Relaxed structures from a DFT study of interstitial H in amorphous In-Ga-Zn oxide (In:Ga:Zn = 2:1:2)

They can include metastable forms and reference structures, such as a clean host or a free molecule. Learned potentials proposed many of the starting structures, and made any amorphous part.

A periodic cell (Ga14HIn28O91Zn28, charge -1), relaxed in r2SCAN:
162
Lattice="12.7584 0 0 0 12.7584 0 0 0 12.7584" pbc="T T T"
O 3.097 8.364 0.118
O 3.681 1.789 0.229
Zn 11.233 2.818 0.178
Zn 4.477 6.896 0.212
Zn 4.373 10.092 0.155
O 9.065 0.466 0.426
In 0.609 5.52 0.355
In 8.354 5.354 0.48
Zn 10.208 10.511 0.541
In 5.766 2.62 0.623
O 10.8 8.532 0.7
Ga 0.736 11.653 0.675
O 9.566 3.733 1.021
O 6.094 11.023 1.132
In 7.282 9.193 1.18
O 11.672 11.607 1.3
O 1.666 3.178 1.375
O 8.16 7.165 1.502
Zn 12.609 8.846 1.456
O 0.921 7.128 1.693
O 11.335 1.828 1.932
O 4.142 6.55 2
O 3.627 10.179 2.036
O 6.962 1.736 2.068
In 9.001 1.847 2.07
O 4.594 3.543 2.077
O 12.307 4.757 2.102
O 9.006 9.96 2.233
In 2.723 8.156 2.29
In 3.194 2.044 2.448
Ga 11.232 0.078 2.553
H 1.075 0.501 2.625
Zn 0.148 2.931 2.578
In 9.837 8.004 2.613
Ga 2.144 11.216 2.554
Zn 10.455 4.387 2.66
O 1.08 9.716 2.845
Ga 4.832 5.147 2.921
O 6.25 8.809 3.142
In 5.274 10.913 3.092
O 4.362 0.273 3.203
O 1.301 1.244 3.208
O 6.668 5.245 3.176
Zn 12.488 6.503 3.227
Zn 7.143 7.066 3.321
O 9.603 0.218 3.442
O 11.695 8.432 3.369
O 10.475 6.05 3.559
Zn 8.617 11.236 3.55
Zn 6.134 1.081 3.668
O 9.311 3.184 3.817
O 6.876 11.97 4.01
O 12.306 12.28 3.976
O 3.15 8.094 4.334
In 12.211 10.184 4.311
Zn 7.593 4.05 4.406
O 8.658 7.695 4.411
O 2.454 11.555 4.355
O 3.321 2.236 4.562
O 12.383 2.727 4.609
O 4.049 5.136 4.59
O 0.682 6.237 4.903
Ga 3.259 0.399 4.954
Ga 0.228 0.945 4.984
O 6.409 2.526 5.017
O 10.173 10.628 4.986
Zn 2.682 6.389 5.057
O 4.842 10.243 5.112
Zn 5.941 8.602 5.17
Ga 9.8 6.3 5.297
Zn 0.293 4.41 5.434
In 2.806 9.794 5.436
Zn 9.866 12.47 5.521
In 10.43 2.873 5.581
In 4.524 3.436 5.667
Zn 9.221 9.084 5.712
O 8.308 5.291 5.762
O 0.675 9.531 5.914
In 6.309 11.491 6.042
O 1.661 0.657 6.074
O 11.171 4.79 6.127
O 7.396 9.652 6.082
O 4.66 0.131 6.212
O 11.353 0.824 6.221
Zn 12.752 7.573 6.178
O 10.713 7.697 6.194
O 8.114 12.729 6.408
Zn 7.378 1.888 6.569
O 1.798 3.893 6.554
O 9.008 2.73 7.041
O 2.362 6.788 6.967
O 5.65 7.593 7.005
O 5.744 4.314 7.195
In 7.118 5.922 7.348
Zn 1.798 2.096 7.363
O 3.833 2.438 7.638
O 3.02 9.752 7.611
Ga 1.99 5.186 7.82
Ga 4.683 0.788 7.922
O 8.472 7.512 7.9
Ga 11.76 0.417 8.035
Zn 11.457 4.818 8.016
In 0.867 9.883 8.025
In 7.035 9.1 8.132
In 3.766 7.727 8.157
Zn 10.609 7.862 8.189
O 12.618 8.045 8.167
O 6.012 11.102 8.181
O 6.481 1.217 8.294
O 0.337 1.591 8.527
O 8.778 10.332 8.529
O 12.375 11.505 8.537
In 8.134 12.274 8.454
Ga 4.721 3.771 8.625
Zn 9.528 2.531 8.841
O 10.1 0.532 8.884
O 0.521 5.049 8.885
O 3.533 5.139 8.873
O 10.472 6.059 9.12
O 3.679 0.073 9.258
In 4.11 10.772 9.335
O 11.105 3.468 9.371
O 7.445 5.565 9.433
O 4.989 8.837 9.507
Zn 0.366 6.832 9.62
Ga 8.804 6.85 9.791
O 2.377 7.41 9.866
O 1.543 10.173 9.989
O 5.4 3.278 10.217
O 10.239 8.366 10.153
In 6.835 1.731 10.336
In 0.08 2.697 10.303
O 7.563 8.32 10.286
In 9.102 10.043 10.53
O 7.919 12.433 10.544
O 8.722 2.439 10.585
Zn 10.689 4.834 10.723
Zn 3.172 5.822 10.666
In 12.676 11.361 10.674
Zn 6.367 4.885 10.827
O 2.074 2.374 10.894
Ga 5.89 8.029 10.908
In 9.846 0.603 11.167
O 5.059 6.377 11.179
In 3.132 0.436 11.344
O 10.691 11.314 11.275
O 4.029 11.247 11.417
In 1.655 8.663 11.467
O 11.63 1.518 11.569
O 9.449 6.09 11.604
O 0.092 7.096 11.558
Zn 10.931 7.607 11.794
O 12.2 4.213 11.897
O 1.16 12.558 11.865
O 6.029 1.017 12.069
O 2.509 5.014 12.238
O 8.361 10.327 12.436
Ga 2.481 3.175 12.494
O 6.677 4.357 12.644
O 0.439 9.982 12.589
O 5.745 8.557 12.651
In 7.289 12.226 12.698

A periodic cell (Ga14HIn28O91Zn28, charge -1), relaxed in HSE06:
162
Lattice="12.7584 0 0 0 12.7584 0 0 0 12.7584" pbc="T T T"
O 3.089 8.383 0.124
O 3.701 1.78 0.191
Zn 11.226 2.825 0.187
Zn 4.488 6.94 0.229
Zn 4.373 10.112 0.154
In 0.597 5.532 0.342
O 9.053 0.476 0.432
In 8.366 5.353 0.461
Zn 10.206 10.499 0.546
In 5.785 2.627 0.629
O 10.793 8.524 0.704
Ga 0.722 11.646 0.674
O 9.563 3.745 1.034
O 6.106 11.028 1.135
In 7.278 9.195 1.182
O 11.663 11.615 1.3
O 1.682 3.106 1.384
O 8.167 7.155 1.486
Zn 12.606 8.841 1.458
O 0.922 7.127 1.688
O 11.332 1.834 1.941
O 4.575 3.545 2.043
O 4.129 6.556 2.006
O 3.634 10.183 2.041
O 6.974 1.799 2.104
In 9.003 1.856 2.075
O 12.33 4.752 2.095
O 8.993 9.946 2.229
In 2.715 8.163 2.291
In 3.212 2.022 2.442
Ga 11.232 0.084 2.551
H 1.081 0.497 2.645
Zn 0.164 2.92 2.584
In 9.838 8.003 2.609
Ga 2.152 11.215 2.559
Zn 10.474 4.386 2.664
O 1.08 9.724 2.845
Ga 4.807 5.138 2.912
O 6.253 8.806 3.136
In 5.277 10.91 3.091
O 4.368 0.266 3.189
O 1.318 1.228 3.23
O 6.632 5.244 3.201
Zn 12.498 6.503 3.229
Zn 7.147 7.056 3.29
O 9.603 0.222 3.434
O 11.688 8.444 3.366
Zn 8.621 11.241 3.538
O 10.482 6.056 3.553
Zn 6.135 1.081 3.672
O 9.32 3.19 3.823
O 6.871 11.962 4.012
O 12.302 12.283 3.973
O 3.118 8.111 4.332
In 12.219 10.191 4.299
Zn 7.591 4.051 4.41
O 8.656 7.688 4.389
O 2.469 11.554 4.359
O 3.364 2.224 4.552
O 12.386 2.725 4.614
O 4.015 5.112 4.571
O 0.681 6.246 4.918
Ga 3.266 0.398 4.956
Ga 0.233 0.944 4.981
O 6.412 2.525 5.041
O 10.182 10.629 4.967
Zn 2.688 6.401 5.066
O 4.846 10.244 5.109
Zn 5.96 8.621 5.173
Ga 9.789 6.298 5.285
In 2.81 9.803 5.44
Zn 0.292 4.416 5.45
Zn 9.88 12.466 5.519
In 10.441 2.878 5.573
In 4.534 3.442 5.66
Zn 9.228 9.083 5.683
O 8.298 5.305 5.771
O 0.675 9.553 5.907
In 6.315 11.485 6.041
O 1.667 0.666 6.067
O 11.166 4.782 6.125
O 7.408 9.659 6.082
O 4.666 0.112 6.214
O 11.363 0.819 6.221
Zn 12.721 7.597 6.157
O 10.693 7.691 6.188
O 8.119 12.705 6.417
Zn 7.399 1.865 6.572
O 1.789 3.894 6.571
O 9.034 2.705 7.028
O 2.432 6.771 6.985
O 5.659 7.618 7.034
O 5.707 4.36 7.19
Zn 1.797 2.095 7.364
In 7.111 5.934 7.356
O 3.853 2.432 7.618
O 3.009 9.775 7.619
Ga 2.004 5.185 7.83
Ga 4.694 0.791 7.912
O 8.467 7.513 7.904
Ga 11.767 0.414 8.032
Zn 11.46 4.833 8.017
In 0.856 9.895 8.016
O 12.61 8.066 8.144
In 7.055 9.1 8.124
In 3.762 7.773 8.169
Zn 10.602 7.856 8.19
O 6.022 11.081 8.173
O 6.49 1.197 8.3
O 0.334 1.588 8.535
O 8.774 10.335 8.545
O 12.383 11.511 8.538
In 8.154 12.272 8.458
Ga 4.72 3.763 8.618
Zn 9.557 2.519 8.836
O 0.508 5.104 8.848
O 10.108 0.52 8.883
O 3.493 5.065 8.928
O 10.453 6.061 9.119
O 3.705 0.078 9.259
In 4.165 10.797 9.332
O 11.123 3.471 9.369
O 7.429 5.582 9.432
O 4.964 8.852 9.53
Zn 0.391 6.868 9.6
Ga 8.794 6.853 9.79
O 2.39 7.411 9.878
O 1.46 10.12 9.996
O 5.432 3.267 10.19
O 10.218 8.366 10.158
In 6.839 1.718 10.335
In 0.055 2.661 10.32
O 7.547 8.326 10.274
In 9.09 10.038 10.536
O 7.918 12.421 10.54
O 8.721 2.409 10.563
Zn 10.71 4.849 10.711
Zn 3.172 5.818 10.686
In 12.649 11.329 10.674
Zn 6.352 4.884 10.826
O 2.034 2.351 10.916
Ga 5.883 8.033 10.905
In 9.831 0.596 11.172
O 5.057 6.386 11.198
In 3.088 0.428 11.335
O 10.676 11.309 11.268
O 4.001 11.257 11.404
In 1.648 8.658 11.479
O 11.597 1.52 11.577
O 9.448 6.089 11.599
O 0.09 7.101 11.552
Zn 10.925 7.611 11.791
O 1.132 12.53 11.848
O 12.196 4.213 11.901
O 6.092 1.037 12.095
O 2.475 4.992 12.246
O 8.356 10.324 12.435
Ga 2.478 3.158 12.503
O 6.698 4.354 12.64
O 5.75 8.574 12.644
O 0.432 9.972 12.602
In 7.301 12.218 12.697

A periodic cell (Ga14In28O91Zn28), relaxed in r2SCAN:
161
Lattice="12.7584 0 0 0 12.7584 0 0 0 12.7584" pbc="T T T"
Zn 11.229 2.727 0.121
O 3.125 8.431 0.071
Zn 4.505 6.883 0.198
Zn 4.421 10.114 0.182
O 3.649 1.758 0.295
In 0.578 5.54 0.29
O 9.001 0.533 0.408
In 8.335 5.348 0.469
Zn 10.13 10.491 0.554
In 5.726 2.622 0.65
O 10.691 8.475 0.688
Ga 0.479 11.363 0.82
O 9.552 3.739 1.02
In 7.316 9.137 1.171
O 6.109 10.971 1.155
Zn 12.536 8.703 1.331
O 11.482 11.656 1.326
O 1.626 3.159 1.444
O 8.193 7.135 1.535
O 0.982 7.183 1.668
O 11.317 1.871 1.899
O 12.267 4.88 2.015
O 4.151 6.57 1.984
O 6.892 1.704 2.104
In 8.938 1.887 2.067
O 4.525 3.535 2.084
O 3.578 10.309 2.077
In 2.786 8.231 2.177
O 8.982 9.948 2.257
O 0.988 10.565 2.425
In 3.134 2.001 2.465
Zn 0.057 3.047 2.486
Ga 11.194 0.161 2.586
Zn 10.418 4.471 2.632
In 9.895 8.045 2.661
O 1.606 0.601 2.908
Ga 4.824 5.142 2.899
Ga 2.475 11.636 2.899
In 5.357 10.746 3.142
O 6.66 5.195 3.176
Zn 12.567 6.534 3.22
O 11.875 8.583 3.248
O 6.249 8.724 3.159
O 4.281 0.03 3.281
Zn 7.2 6.997 3.327
O 9.542 0.275 3.436
O 10.554 6.125 3.569
Zn 8.645 11.264 3.558
Zn 6.103 0.997 3.697
O 9.349 3.221 3.813
O 6.87 11.92 4.044
O 12.169 12.41 4.079
O 2.811 8.161 4.215
In 12.278 10.328 4.28
O 12.605 2.673 4.416
Zn 7.586 4.003 4.433
O 8.686 7.714 4.411
O 3.397 2.154 4.545
Ga 0.595 0.952 4.599
O 4.035 5.165 4.566
O 2.456 11.473 4.719
O 0.665 6.221 4.918
O 6.377 2.489 5.017
Zn 2.655 6.405 4.987
O 10.202 10.64 4.952
Ga 3.341 0.355 5.123
Zn 6.096 8.538 5.228
O 4.893 10.107 5.177
Ga 9.81 6.298 5.288
Zn 0.336 4.355 5.383
Zn 9.887 12.47 5.546
In 10.437 2.787 5.581
In 2.865 9.674 5.593
In 4.496 3.461 5.655
O 8.307 5.318 5.723
Zn 9.296 9.098 5.728
O 0.642 9.559 5.918
O 1.68 0.751 6.038
O 11.229 4.671 6.083
O 7.478 9.64 6.118
In 6.336 11.443 6.087
Zn 0.021 7.618 6.17
O 10.744 7.672 6.179
O 4.73 0.102 6.321
O 11.214 0.921 6.276
O 8.101 12.713 6.429
O 1.894 3.937 6.487
Zn 7.361 1.864 6.579
O 2.413 6.852 6.916
O 8.938 2.815 7.025
O 5.7 7.581 7.05
O 5.735 4.329 7.17
Zn 1.77 2.162 7.335
In 7.15 5.894 7.356
O 3.831 2.45 7.645
O 2.995 9.729 7.714
Ga 2.01 5.241 7.757
O 8.519 7.483 7.905
Ga 11.72 0.494 8.021
Ga 4.693 0.826 8.01
Zn 11.46 4.778 7.983
In 0.818 9.956 8.067
In 3.789 7.691 8.22
Zn 10.627 7.845 8.184
O 12.626 8.083 8.176
In 7.088 9.078 8.164
O 6.048 11.05 8.22
O 6.494 1.222 8.342
O 0.339 1.641 8.495
O 8.815 10.338 8.548
In 8.134 12.275 8.481
Ga 4.723 3.801 8.609
O 12.38 11.612 8.598
Zn 9.469 2.548 8.812
O 0.542 5.05 8.814
O 3.543 5.194 8.844
O 10.062 0.561 8.912
O 10.522 6.04 9.113
O 3.686 0.073 9.318
O 11.087 3.438 9.346
O 7.461 5.543 9.436
In 4.157 10.781 9.354
Zn 0.323 6.81 9.6
O 4.965 8.826 9.554
Ga 8.823 6.831 9.784
O 2.342 7.391 9.887
O 1.497 10.265 10.043
O 5.38 3.292 10.206
O 10.233 8.334 10.153
In 0.072 2.695 10.279
O 7.566 8.302 10.279
In 6.836 1.757 10.376
In 9.141 10.034 10.539
O 8.729 2.48 10.601
O 7.888 12.456 10.567
Zn 10.631 4.766 10.702
Zn 3.146 5.79 10.671
Zn 6.362 4.88 10.827
In 12.682 11.522 10.751
Ga 5.898 8.014 10.915
O 2.009 2.235 10.982
In 9.819 0.609 11.16
O 5.038 6.365 11.167
O 10.684 11.328 11.299
In 3.14 0.373 11.447
In 1.636 8.686 11.428
O 4.08 11.239 11.439
O 11.696 1.391 11.514
O 9.435 6.053 11.584
O 0.07 7.065 11.553
Zn 10.9 7.555 11.784
O 12.173 4.146 11.872
O 5.983 1.023 12.085
O 2.453 4.939 12.215
O 1.243 12.376 12.246
O 8.335 10.32 12.424
Ga 2.415 3.111 12.541
O 0.255 9.833 12.54
O 6.641 4.357 12.657
O 5.765 8.516 12.668
In 7.256 12.223 12.7
